DFT results

When BiGaMnO5 in Pbam is calculated with r2SCAN+U, the largest local moment is 2.60 μB, the μ_0M_s is 0.00 T and the energetic preference for ferromagnetism over the lowest-lying alternative ordering is -5 meV per magnetic atom. When Ti3Al in P63/mmc is calculated with DFT-PBEsol, the electrical resistivity of a square nanowire 8 nm wide at 300 K is 43.1 μΩ·cm. When 2H-silver aluminium oxide is calculated with PBEsol, with the gap widened to HSE06's, the ε∞ (scissor-corrected to the HSE06 gap) is 5.1 and the static dielectric constant with the band gap corrected to the HSE06 value is 9.7. When Co3F6O6Sb4 in R3 is calculated with r2SCAN+U+rVV10, the total magnetic moment per atom is 0.00 Bohr magnetons per atom. We ran r2SCAN+rVV10 on chalcopyrite CdSb2Si and found that its total magnetic moment per atom is 0.00 Bohr magnetons per atom. We ran DFT-HSE06 on Mn3Se6Si2 in P-31c and found that its theoretical energy gap is 2.18 eV. We ran DFT-r2SCAN on Nd2Ru3IrB4 in P-4m2 and found that its ρ is 8.97 g/cc, its energy above the convex hull of competing phases is 46 meV/atom and its DOS at EF is 0.42 per eV per atom. We ran full matrix elements in PBEsol, on HSE06's bands on AgBSe2 in I-42d and found that its electron mobility μe (full matrix elements) is 210 cm2/V·s. We ran Boltzmann equation in r2SCAN+U on ZrVO4 in P2/c and found that its coherence fraction κC/κL at 600 K (r2SCAN+U, BTE) is 17.67 % and its mean fractional linewidth ⟨Γ/ω⟩ at T = 600 K from the r2SCAN+U phonon Boltzmann equation is 3.99 %. We ran DFT-r2SCAN on Hf2NZn in P6_3/mmc (spin-paired calculation) and found that its ρ is 11.67 g/cc, its energy of cohesion is 5.79 eV per atom and its DOS at EF is 0.369 per eV per atom. We ran r2SCAN+U on BaNiO5Y2 in Immm and found that its shear modulus G is 76 GPa and its tensile modulus is 195 GPa. When Sb2Se2Te in R-3m is calculated with Boltzmann equation in r2SCAN+rVV10, the r2SCAN BTE mode-averaged phonon linewidth normalized by frequency at 300 K is 25.10 %. When AuCu5 in Cmmm is calculated with r2SCAN+rVV10, the formation energy is -0.02 eV per atom. When the (11-22) face of cadmium(II) sulfide in P6_3mc is calculated with DFT-r2SCAN, the surface energy per unit area is 0.59 J m⁻². When SnSi2O6 in C2/c is calculated with DFT-r2SCAN, the total (electronic + ionic) dielectric constant is 6.7. When Pt7Sb in Fm-3m is calculated with DFT-r2SCAN, the total magnetic moment per atom is 0.00 Bohr magnetons per atom.